Simulation summary

orthorhombic CaPbTi2O5S [Amm2] by r2SCAN+rVV10 (remark: doubtful: the cell and its end members may not have kept one structure) -> energy of mixing from Pb2Ti2O5S and Ca2Ti2O5S in the Amm2 structure 17.96 meV/atom